formula & symmetry & functional & result \\
\hline
sodium nickel tin oxide (Na₃Ni₂SnO₆) & P1̄, #2 & r²SCAN+U & electrons per atom (filled shells, O 2p) 5.1; band centre from the valence band top (filled shells, O 2p) -2.73 eV \\
As₄NiPd₃Ti₂Zr & Pm, #6 & r²SCAN & electrons per atom (filled shells, Pd 4d) 9.2; band centre from the Fermi level (filled shells, Pd 4d) -3.78 eV; electrons per atom (filled shells, As 4s) 1.6; band centre from the Fermi level (filled shells, As 4s) -12.14 eV; electrons per atom (filled shells, As 4p) 3.8; band centre from the Fermi level (filled shells, As 4p) -4.22 eV \\
bismuth iron oxide (BiFeO₃) & R3̄c, #167 & r²SCAN+U & electrons per atom (filled shells, O 2p) 5.1; band centre from the valence band top (filled shells, O 2p) -2.78 eV \\
Sr3Ga4Al2 & P-6m2 & r²SCAN & electrons per atom (filled shells, Ga 4s) 1.1; band centre from the Fermi level (filled shells, Ga 4s) -6.40 eV; electrons per atom (filled shells, Ga 4p) 2.6; band centre from the Fermi level (filled shells, Ga 4p) -2.01 eV; electrons per atom (filled shells, Al 3p) 2.5; band centre from the Fermi level (filled shells, Al 3p) -1.92 eV \\